{"compound": "Ag2HgSiS4", "space_group": "I-42m", "method": "r2SCAN", "calculated band gap [eV]": 0.76}
{"compound": "Mg2PN3", "space_group": "Cmc21", "method": "Boltzmann equation in r2SCAN", "share of the lattice thermal conductivity that is tunnelling between modes at 300 K by the Boltzmann equation in r2SCAN [%]": 1.52, "ratio of the best direction's lattice thermal conductivity to the worst's at 300 K by the Boltzmann equation in r2SCAN": 1.40, "lattice thermal conductivity in its worst direction at 300 K by the Boltzmann equation in r2SCAN [W/(m K)]": 22.46, "mean width of the phonons, as a share of their frequency, at 300 K by the Boltzmann equation in r2SCAN [%]": 0.90, "mean lattice thermal conductivity in r2SCAN at 300 K [W/(m K)]": 27.47}
{"compound": "Ba5Nb4O15", "space_group": "P-3m1", "method": "HSE06", "calculated band gap [eV]": 4.14, "experiment": "band gap 3.85 eV (layered perovskite)"}
{"compound": "Y3ThP4", "space_group": "Cmmm", "method": "Eliashberg theory (on r2SCAN's linear response, with PBEsol's spin-orbit correction)", "Sommerfeld coefficient γ in r2SCAN, with any correction for spin-orbit coupling [mJ/(mol K²)]": 4.78, "superconducting temperature by anisotropic Eliashberg theory in r2SCAN, with any correction for spin-orbit coupling [K]": 0.0, "electron-phonon coupling λ": 0.18, "superconducting temperature by isotropic Eliashberg theory [K]": 0.0, "product of λ and the phonons' mean square energy in r2SCAN, with any correction for spin-orbit coupling [meV²]": 128, "logarithmic mean energy of the phonons that couple in r2SCAN, with any correction for spin-orbit coupling [meV]": 22.6}
{"compound": "Rb2PdO2", "space_group": "Immm", "method": "r2SCAN", "bulk modulus [GPa]": 60}
{"compound": "ThAsSe", "space_group": "P4/nmm", "method": "PBEsol", "density [g/cm³]": 9.13, "energy above competing phases [meV/atom]": -17, "states at Fermi level [per eV per atom]": 0.43}
{"compound": "Ba2ZnAs2", "space_group": "Ibam", "method": "ensemble Monte Carlo (on r2SCAN's valleys corrected by HSE06)", "fall of the electrons' velocity between the field of its maximum and twice that field [%]": 23, "maximum drift velocity of electrons [10⁷ cm/s]": 0.46, "field at which electrons reach 90% of their maximum velocity [kV/cm]": 100, "electron mobility along the field by Monte Carlo [cm²/(V s)]": 48, "field at the electrons' peak velocity [kV/cm]": 150, "mean energy of electrons at 100 kV/cm [eV]": 0.106}
{"compound": "Tl2Sn2S5", "space_group": "C2/c", "method": "HSE06", "calculated least direct gap [eV]": 2.20, "experiment": "band gap 1.17 eV"}
{"compound": "YMn2O5", "space_group": "Pbam", "method": "Boltzmann equation in r2SCAN+U", "share of the lattice thermal conductivity that is tunnelling between modes at 300 K by the Boltzmann equation in r2SCAN+U [%]": 4.10, "mean width of the phonons, as a share of their frequency, at 300 K by the Boltzmann equation in r2SCAN+U [%]": 1.05}
{"compound": "Y4AuTe3", "space_group": "R-3m", "method": "r2SCAN+rVV10", "net moment [μB per atom]": 0.00}
{"compound": "Ce2ThO6", "space_group": "Immm", "method": "r2SCAN", "net moment [μB per atom]": 0.00}
{"compound": "Y2CuGe3", "space_group": "P6/mmm", "method": "r2SCAN+rVV10", "net moment [μB per atom]": 0.00}
{"compound": "TaNb3Te8", "space_group": "P-3m1", "system": "spin-unpolarized", "method": "vdW-DF3-opt2", "energy of formation [eV per atom]": -0.39}
{"compound": "CaMg4Cd2", "space_group": "P4_2/mnm", "method": "r2SCAN", "volume [Å³ per atom]": 24.5}
{"compound": "β-Mg2Si", "method": "a model fitted to full electron-phonon transport (PBEsol, on bands fitted to HSE06's)", "best power factor with electrons, as a mean over directions, by a model fitted to full matrix elements [μW/(cm K²)]": 27}
{"compound": "ZrCu7Al5", "space_group": "Imm2", "method": "linear response in r2SCAN", "electron-phonon coupling λ": 0.23}
{"compound": "full-Heusler Ni2HfSn", "method": "PBEsol", "shear modulus [GPa]": 54, "Young's modulus [GPa]": 147}
{"compound": "Fe4Zn", "space_group": "I4/m", "method": "r2SCAN", "shear modulus [GPa]": 54, "Young's modulus [GPa]": 145}
{"compound": "chalcopyrite CdSnP2", "method": "the Bethe-Salpeter equation for an X-ray absorption spectrum (on r2SCAN's bands)", "cross-section at the first peak of the P K edge by the Bethe-Salpeter equation [Mb]": 0.23}
{"compound": "SbAsTe3", "space_group": "P2_1/m", "system": "(0 0 1) surface", "method": "r2SCAN+rVV10", "surface energy [J/m²]": 0.17}
{"compound": "CuFeO3", "space_group": "Pnma", "method": "r2SCAN+U", "energy of formation [eV per atom]": -1.03}
{"compound": "Sc4AsTe3", "space_group": "Cmmm", "method": "the Boltzmann equation for a metal (on r2SCAN's electron-phonon coupling, with PBEsol's spin-orbit correction)", "mean free path of electrons at 300 K in r2SCAN, with any correction for spin-orbit coupling [nm]": 5.3, "phonon-limited resistivity at 300 K in r2SCAN, with any correction for spin-orbit coupling [μΩ cm]": 45.53, "resistivity at 300 K of a square wire 8 nm wide in r2SCAN, with any correction for spin-orbit coupling [μΩ cm]": 58.4, "Drude lifetime of the electrons at 300 K [fs]": 12.4, "ratio of the highest to the lowest resistivity by direction in r2SCAN, with any correction for spin-orbit coupling": 1.67, "phonon-limited resistivity at 300 K along the best direction in r2SCAN, with any correction for spin-orbit coupling [μΩ cm]": 37.45}
{"compound": "t-LiMnO2", "method": "r2SCAN", "net moment [μB per atom]": 0.00}
{"compound": "Mg2Cu3Zn", "space_group": "R-3m", "method": "r2SCAN", "bulk modulus [GPa]": 98}
{"compound": "Sr2V3O9", "space_group": "Cc", "system": "gap: HSE06, wavelength: 270, thickness: 500", "method": "r2SCAN+U with independent particles and HSE06's gap", "spread of the onset of absorption between polarisations [eV]": 0.59, "absorption coefficient at 270 nm [per μm]": 10.25, "limiting solar efficiency of a film 500 nm thick [%]": 0.7, "electronic permittivity by independent particles": 4.09, "Abbe number": 26.3}
{"compound": "double perovskite Sr2ScNbO6", "space_group": "P2_1/c", "method": "r2SCAN+rVV10", "net moment [μB per atom]": 0.00}
{"compound": "Sm3CuSiS7", "space_group": "P6_3", "method": "r2SCAN+rVV10", "bulk modulus [GPa]": 78}
{"compound": "chalcopyrite ZnGeP2", "space_group": "I-42d", "method": "derived from AMSET without the carriers' screening of phonons (r2SCAN's bands fitted to HSE06's, with spin-orbit coupling), and from the phonons' Boltzmann equation (r2SCAN)", "peak figure of merit with electrons at 600 K for the lattice scaled from 300 K": 0.1884}
{"compound": "Zn2SnS4", "space_group": "I-42m", "method": "HSE06", "net moment [μB per atom]": 0.00}
{"compound": "LiBS3", "space_group": "P2_1/c", "method": "G0W0 with the Bethe-Salpeter equation (from r2SCAN)", "remark": "estimated for the indirect exciton, with the direct one at 3.11 eV", "calculated optical gap by G0W0 and the Bethe-Salpeter equation [eV]": 2.89}
{"compound": "Mn3Fe13", "space_group": "Amm2", "method": "Meep, on r2SCAN", "wire-grid extinction ratio at 193 nm [dB]": 10.0, "wire-grid transmittance at 193 nm [%]": 23}
{"compound": "Hf3SnC", "space_group": "Cmcm", "system": "(0 1 0) surface", "method": "r2SCAN", "surface energy [J/m²]": 1.79}